crystal, case, theory, Sn–N(ring) WBI, smallest WBI between Sn and a coordinated water molecule, max. WBI(Sn–OH2)
[Sn(C3H4N2)(H2O)3]²⁺ complex in water, "distorted seesaw, singlet, ligand bound by 1 ring N, protonated at ring N; ligand, in any protonation state: imidazole", ωB97M-V/SMD//B3LYP-D4 with no outer waters, 0.49, 0.26, 0.34